Simulation summary

Calculations on Sr16Mn7SnMo8O48 [P-1, no. 2] with r2SCAN+U yield a density of 5.54 g/cm³ and an energy above competing phases of 5 meV/atom.